First-principles data

1. reduced-density amorphous InGaZnO4 (ρ = 5.53 g cm⁻³), O atom (bonded to 2 In and 1 Ga; 2.84 Å from the defect) at interstitial H (charge +1; as a hydroxyl; nearest metals Ga at 2.4 Å, Ga at 2.6 Å, Zn at 2.6 Å, Zn at 2.9 Å and Ga at 3.0 Å): LAK on r2SCAN geometries (remark: such values missed their lab check; a learned potential made the glass) oxygen-17 quadrupolar coupling C_Q 3.92 MHz